DFT results

[GGA-PBE] Co, (0001) film, about 10 Å thick, with Al for the outermost Co: electronic density of states near the Fermi level (within about 0.2 eV) = 0.882 states/eV per atom, spin polarization around the Fermi energy = -47.59 %, highest spin moment of any atom = 1.699 μB
[vdW-DF-cx] AgIn(11-20) (space group P-6m2), 9.5 Å film: electronic density of states near the Fermi level (within about 0.2 eV) = 0.342 states/eV per atom
[BLYP] AuAgIn (space group R3m): electronic density of states near the Fermi level (within about 0.2 eV) = 0.325 states/eV per atom, Fermi velocity averaged over the Fermi surface = 9.900 10⁵ m/s
[GGA-PBEsol] FeNi2 (space group Pmmm), (110) surface, 8.1 Å film: electronic density of states near the Fermi level (within about 0.2 eV) = 1.035 states/eV per atom, spin polarization around the Fermi energy = -73.26 %, highest spin moment of any atom = 2.825 μB
[GGA-PBEsol] Fe₂Co₂PtNi (space group P4/mmm): electronic density of states near the Fermi level (within about 0.2 eV) = 0.908 states/eV per atom, spin polarization around the Fermi energy = -66.07 %, highest spin moment of any atom = 2.764 μB
[r2SCAN+rVV10] RuCoNiGe6 (space group Imm2), (110) surface, 6.6 Å film (remark: doubtful): electronic density of states near the Fermi level (within about 0.2 eV) = 0.405 states/eV per atom
[r²SCAN] V₃B₂(100) (space group P4/mbm), 8.6 Å film: electronic density of states near the Fermi level (within about 0.2 eV) = 0.633 states/eV per atom
[GGA-PBEsol] Ta (space group Im-3m), (001) surface, 4.9 Å film: electronic density of states near the Fermi level (within about 0.2 eV) = 0.761 states/eV per atom
[DFT-LDA] ZrCoNiSi₂(100) (space group I-4m2), 5.6 Å film: electronic density of states near the Fermi level (within about 0.2 eV) = 0.995 states/eV per atom, spin polarization around the Fermi energy = -2.20 %, highest spin moment of any atom = 0.109 μB
[GGA-PBEsol] ordered Hf₀.₂Ti₀.₈N(001) (space group Immm), 22.9 Å film: electronic density of states near the Fermi level (within about 0.2 eV) = 0.442 states/eV per atom
[DFT-LDA] B20 manganese monosilicide(001), 6.7 Å film: electronic density of states near the Fermi level (within about 0.2 eV) = 0.666 states/eV per atom, spin polarization around the Fermi energy = -31.96 %, highest spin moment of any atom = 2.761 μB
[RPBE] Zr2Si (space group I4/mcm), (101) surface, 4.1 Å film: electronic density of states near the Fermi level (within about 0.2 eV) = 1.029 states/eV per atom